DFT results

formula, case, method, remark, result
reduced-density amorphous InGaZnO4 (ρ = 4.75 g cm⁻³), "O atom (bonded to 2 In and 1 Ga; 2.58 Å from the defect) at interstitial H (charge -1; as a hydroxyl; nearest metals Ga at 2.3 Å, In at 2.6 Å, Zn at 3.0 Å, Ga at 3.1 Å and In at 3.1 Å)", r²SCAN, "such values missed their lab check; a learned potential made the glass; metals trap two of the electrons, and in HSE06 such forms are almost never as stable as charge +1", ¹⁷O quadrupole coupling C_Q (eQV_zz/h) 5.21 MHz; asymmetry parameter of the nuclear quadrupole interaction 0.34
"amorphous SiO2 with a methylated surface, used as a model of SiOCH, having 2.8 Si-CH3 and 1.4 OH per square nanometer", "HfCl4 adsorbed on a full inhibitor layer of bis(dimethylamino)dimethylsilane (bound by SiMe2(NMe2)2 + H* → SiC4H12N* + C2H7N; 0.7 per nm²), 1.45 nm² cell, gas at 10 Pa", transition-state theory on optB88-vdW//r2SCAN+rVV10, not checked against measurements; one patch of a glass that a learned potential made; the slab may have a lower form; with estimated vibrations, "log10 of the equilibrium fractional coverage by the intact molecule at 250 °C, ignoring reactions -7.2"